Calculated properties

BeHfTe (P4/nmm)
functional: r2SCAN+rVV10
calculated density: 8.17 g cm⁻³
cohesion energy: 4.42 eV/atom
N(EF): 0.576 per eV per atom

GaAs
functional: r²SCAN
calculated density: 5.27 g cm⁻³
formation energy with respect to competing phases: -451 meV per atom
cohesion energy: 3.30 eV/atom
measured: density 5.32 g/cm³ (zincblende, 300 K), cohesive energy 3.26 eV per atom (bulk 3D crystal)

Zr4Ti2TaMoSe16 (C2/m)
functional: r2SCAN+rVV10
calculated density: 5.77 g cm⁻³
formation energy with respect to competing phases: 51 meV per atom
cohesion energy: 5.06 eV/atom

Co6GeB2 (Immm, No. 71)
functional: r²SCAN
calculated density: 8.59 g cm⁻³
formation energy with respect to competing phases: 64 meV per atom
cohesion energy: 5.04 eV/atom
N(EF): 0.69 per eV per atom

KYPt7 (R-3m, No. 166)
functional: r²SCAN
calculated density: 14.90 g cm⁻³
formation energy with respect to competing phases: 45 meV per atom
cohesion energy: 5.51 eV/atom
N(EF): 0.47 per eV per atom

MnScHf3N5 (Cm, No. 8)
functional: r²SCAN
calculated density: 10.27 g cm⁻³
cohesion energy: 6.79 eV/atom
N(EF): 0.203 per eV per atom

Cu2HgGeTe2Se2 (C2, No. 5)
functional: r2SCAN+rVV10
calculated density: 6.63 g cm⁻³
formation energy with respect to competing phases: 21 meV per atom
cohesion energy: 3.12 eV/atom

Ni5ZnTe2 (I4/mmm)
functional: r²SCAN
calculated density: 7.54 g cm⁻³
formation energy with respect to competing phases: 16 meV per atom
cohesion energy: 3.84 eV/atom
N(EF): 0.58 per eV per atom

ordered AcSb0.5As0.5 (P6_3/mmc, No. 194)
functional: r2SCAN+rVV10
calculated density: 7.44 g cm⁻³
cohesion energy: 4.94 eV/atom

Zr5CTe3 (C2/m, No. 12)
functional: r²SCAN
calculated density: 6.88 g cm⁻³
formation energy with respect to competing phases: 96 meV per atom
cohesion energy: 5.63 eV/atom
N(EF): 0.65 per eV per atom

TcSb2 (Pnnm, No. 58)
functional: PBEsol
calculated density: 8.67 g cm⁻³
formation energy with respect to competing phases: 123 meV per atom
N(EF): 0.79 per eV per atom

ScAlO3 (P6_3/mmc, No. 194)
functional: r²SCAN
calculated density: 3.85 g cm⁻³
formation energy with respect to competing phases: 24 meV per atom
cohesion energy: 6.79 eV/atom
measured: ScAlO3 (perovskite, Pnma): density 4.28 g/cm³

Tl3Sc(AsO4)4 (C2/m)
functional: r2SCAN+rVV10
calculated density: 6.21 g cm⁻³
formation energy with respect to competing phases: 34 meV per atom
cohesion energy: 4.34 eV/atom

LaTaNi2Si2 (P-3m1, No. 164)
functional: r²SCAN
calculated density: 8.03 g cm⁻³
formation energy with respect to competing phases: 39 meV per atom
cohesion energy: 5.79 eV/atom
N(EF): 0.68 per eV per atom

ThC2 (I4/mmm, No. 139), non-spin-polarized
functional: r²SCAN
calculated density: 9.19 g cm⁻³
cohesion energy: 7.41 eV/atom
N(EF): 0.433 per eV per atom
measured: ThC2 (monoclinic, C2/c): density 9 g/cm³ (298 K), cohesive energy 7.35 eV per atom (atomization energy from thermochemical data at 298 K)

ordered W0.5Mo0.5O3 (P2_1/c, No. 14)
functional: r2SCAN+U
calculated density: 5.59 g cm⁻³
formation energy with respect to competing phases: 32 meV per atom

Hg3Ga2S6 (P2_1, No. 4)
functional: r²SCAN
calculated density: 5.94 g cm⁻³
formation energy with respect to competing phases: 27 meV per atom

In4GeTe4 (I-4)
functional: r2SCAN+rVV10
calculated density: 5.63 g cm⁻³
formation energy with respect to competing phases: 20 meV per atom
cohesion energy: 3.11 eV/atom

alpha-quartz GeO2
functional: r²SCAN
calculated density: 4.26 g cm⁻³
formation energy with respect to competing phases: 58 meV per atom
cohesion energy: 4.95 eV/atom
measured: density 4.25 g/cm³ (hexagonal, 298 K), cohesive energy 4.9094 eV per atom (hexagonal, 0 K)

LiAg4F5 (I4, No. 79)
functional: r²SCAN
calculated density: 6.94 g cm⁻³
formation energy with respect to competing phases: 20 meV per atom
cohesion energy: 3.29 eV/atom

ordered GeSe0.875S0.125 (P-1, No. 2)
functional: r2SCAN+D4
calculated density: 5.12 g cm⁻³
formation energy with respect to competing phases: 20 meV per atom

HfGeSe3 (Pnma, No. 62)
functional: r2SCAN+rVV10
calculated density: 6.24 g cm⁻³
formation energy with respect to competing phases: 14 meV per atom
cohesion energy: 4.78 eV/atom

Hf4Nb6InSn4C8 (P2/m, No. 10)
functional: r²SCAN
calculated density: 8.98 g cm⁻³
formation energy with respect to competing phases: 47 meV per atom
cohesion energy: 6.74 eV/atom
N(EF): 0.27 per eV per atom

MgBeSn2As4 (I-4)
functional: r2SCAN+rVV10
calculated density: 4.82 g cm⁻³
formation energy with respect to competing phases: 23 meV per atom
cohesion energy: 3.41 eV/atom